Simulation summary

Compound  Case  Method  Remark  IR intensity loss per cell (equivalent single line of the same peak height) [km/mol]
amorphous SiO2 with 4.1 OH per nm²  loss peak (mostly the O-H stretch of weakly hydrogen-bonded OH bonded to Si) in the infrared difference spectrum (after less before, reacting groups only, field normal to the surface, 20 cm-1 line width) of the step O-H* + O-Ru(EtCp)* → (O)2Ru* + EtCpH (earlier: Ru(EtCp)(dmpd) binds at O-H and loses dmpd as Hdmpd; dmpd = 2,4-dimethylpentadienyl), 1.5 nm² cell  r²SCAN+rVV10  not checked against measurements; one small patch, and a learned potential made the glass; the product may have lower forms  1.1
otherwise hydrogen-covered silicon (110) face  loss peak (mostly the Si-H stretch of SiH bonded to Ge and two Si) in the infrared difference spectrum (after less before, reacting groups only, field normal to the surface, 20 cm-1 line width) of the step SiHCl3(g) → SiHCl2* + Cl* (at two bonded surface atoms (bare Ge and bare Ge)), computational cell 1.3 nm² in area  r²SCAN+rVV10  not checked against measurements; the product may have lower forms  11